According to DFT-PBE, Pb_{Sr} in Sr2HfTiO6 in I4/m (1/6 substitution) has a length of lattice vector a of 5.678 angstrom, a lattice constant c of 8.140 angstrom, an average nearest-neighbor distance at the 12-coordinate dopant site of 2.876 angstrom and a change in cell volume per atom of 0.327 %.
At the DFT-PBEsol level, Se substituting for As in B3BiAsSb in P3m1 (1 in 4) shows a length of lattice vector a of 3.679 angstrom, a lattice constant c of 8.906 angstrom, an average nearest-neighbor distance at the 4-coordinate dopant site of 2.263 angstrom and a change in cell volume per atom of 1.022 %.
At the PBE+D3(BJ) level, Bi_{Mo} (next to 6 Se) in MoSeS in P-3m1 (dopant: Bi, 8.33%) shows a length of lattice vector a of 3.251 angstrom, a lattice constant c of 24.85 angstrom, an average nearest-neighbor distance at the 6-coordinate dopant site of 2.794 angstrom and a change in cell volume per atom of 2.877 %.
At the DFT-PBE level, HfVZn6 in P4/mmm shows a length of lattice vector a of 3.939 angstrom, a lattice constant c of 7.820 angstrom, a theoretical density of 8.510 g/cm3, an average nearest-neighbor distance of 2.719 angstrom and a Hf–neighbour distance averaged over the 12 closest atoms of 2.832 angstrom.